First-principles data

| Crystal | Case | Method | Remark | (−1/+1) CTL above the VBM [eV] | dε(+1/-1)/dP, referenced to the VBM [meV/GPa] | Pressure coefficient of the (+1/-1) transition level relative to the conduction band, as depth below the CBM [meV/GPa] |
|---|---|---|---|---|---|---|
| ZnTe | interstitial H atom, in its lowest form at each charge | DD-r2SCAN | not checked against measurements | 1.18 | -42 | 147 |